At the DFT (r2SCAN) level, V₂WFe in P4/mmm shows an average Bader volume per V atom of 10.5 Å^3, an average Bader volume per W atom of 18.6 Å^3 and an average Bader volume per Fe atom of 14.8 Å^3.

At the r²SCAN+rVV10 level, C₈H₉CoNO₆ in P1̄ shows an average Bader volume per N atom of 11.9 Å^3, an average Bader volume per H atom of 3.3 Å^3, an average Bader volume per Co atom of 9.8 Å^3, an average Bader volume per C atom of 8.9 Å^3 and an average Bader volume per O atom of 16.3 Å^3.

According to DFT (r2SCAN), barium amide in I4₁/amd has an average Bader volume per Ba atom of 27.5 Å^3, an average Bader volume per N atom of 21.4 Å^3 and an average Bader volume per H atom of 6.5 Å^3.

At the r²SCAN+rVV10 level, BaLaPdSe3 in Cmcm shows an average Bader volume per Ba atom of 26.9 Å^3, an average Bader volume per La atom of 21.2 Å^3, an average Bader volume per Pd atom of 21.2 Å^3 and an average Bader volume per Se atom of 32.1 Å^3.

At the DFT (r2SCAN) level, Y₈CuAg₂ in C2/m shows an average Bader volume per Y atom of 22.9 Å^3, an average Bader volume per Cu atom of 38.4 Å^3 and an average Bader volume per Ag atom of 40.6 Å^3.

At the DFT (r2SCAN) level, SrSn2F6 in C2/c shows an average Bader volume per Sr atom of 16.7 Å^3, an average Bader volume per Sn atom of 23.9 Å^3 and an average Bader volume per F atom of 14.8 Å^3.

According to r²SCAN+rVV10, C₃₀H₂₈S₂ in P1̄ has an average Bader volume per C atom of 10.6 Å^3, an average Bader volume per H atom of 6.6 Å^3 and an average Bader volume per S atom of 24.7 Å^3.

At the DFT (r2SCAN) level, RbCo₂As₂ in I4/mmm shows an average Bader volume per Rb atom of 25.3 Å^3, an average Bader volume per Co atom of 12.8 Å^3 and an average Bader volume per As atom of 25.1 Å^3.

At the DFT (r2SCAN) level, tetragonal niobium oxyphosphate shows an average Bader volume per Nb atom of 9.3 Å^3, an average Bader volume per P atom of 2.6 Å^3 and an average Bader volume per O atom of 14.5 Å^3.

At the DFT (r2SCAN) level, CaBiO₂F in P2₁/m shows an average Bader volume per Ca atom of 12.3 Å^3, an average Bader volume per Bi atom of 23.3 Å^3, an average Bader volume per O atom of 15.4 Å^3 and an average Bader volume per F atom of 17.8 Å^3.

According to DFT (r2SCAN), Ta₃VW₂ in P4/mmm has an average Bader volume per Ta atom of 16.2 Å^3, an average Bader volume per V atom of 13.1 Å^3 and an average Bader volume per W atom of 19.2 Å^3.

At the DFT (r2SCAN) level, Mg3Pd2Al9 in Immm shows an average Bader volume per Mg atom of 6.5 Å^3, an average Bader volume per Pd atom of 28.2 Å^3 and an average Bader volume per Al atom of 18.6 Å^3.